Calculated properties

Within PBEsol, Co substituting for Cu (site 1 of 4) in Mg3ZrCu8 (P3m1) (1 in 24) is found to have a substitution energy of 0.76 eV.
The point defect Zn_In (site 1 of 4) in triclinic In4Ga3As3Sb4 (P1) (sublattice concentration 1/8) was studied in PBEsol, where its substitution energy equals 0.23 eV.
Within LDA, Zn substituting for In in MgZr4InC2 (P-6m2) (1 in 4) (remark: doubtful: it includes the strain energy of another functional's geometry) is found to have a substitution energy of 1.06 eV.
The point defect Fe_Ni in hexagonal CaNi2Zn3 (P6/mmm) (sublattice concentration 1/12) was studied in N12 (remark: doubtful: it includes the strain energy of another functional's geometry), where its substitution energy equals 1.10 eV.
The point defect Ge_Al (next to 6 Al, 2 Pt and 6 Ru) in orthorhombic Ru3PtAl4 (Pmmm) (sublattice concentration 1/16) was studied in PET-OMAD-S (machine-learned potential), where its substitution energy equals 0.57 eV.
Au substituting for Ni in RhNiP (P4/nmm) (1 in 8) was studied in PET-OMat-S (machine-learned potential), where its substitution energy equals 2.72 eV.
The point defect Li_Cu in tetragonal LaCu2Sb2Se2O4 (I4/mmm) (sublattice concentration 1/8) was studied in rVV10, where its substitution energy equals -1.53 eV.
Within HSE06, Al substituting for Ge (site 3 of 3) in SnGe3SeTe3 (Cm) (1 in 18) is found to have a substitution energy of -0.17 eV.
Within WC, the point defect Li_Ga (5-fold site) in tetragonal LaZnGa3 (I4mm) (sublattice concentration 1/15) (remark: doubtful: it includes the strain energy of another functional's geometry) is found to have a substitution energy of 0.50 eV.
The point defect Sn_Al (site 3 of 3) in orthorhombic Ca2MgAu3Al4 (C222) (sublattice concentration 1/12) was studied in r²SCAN+D3(BJ)-ATM, where its substitution energy equals -0.29 eV.
Within MACE-MPA-0 (machine-learned potential), the point defect Sb_S (site 4 of 7) in monoclinic NbW3S7Se (Cm) (sublattice concentration 1/14) (remark: doubtful: it includes the strain energy of another functional's geometry) is found to have a substitution energy of 1.95 eV.
The point defect Al_Ga in rhombohedral Ba2Au6ZnGa (R-3m) (sublattice concentration 1/4) was studied in HSE06 (remark: doubtful: it includes the strain energy of another functional's geometry), where its substitution energy equals -0.36 eV.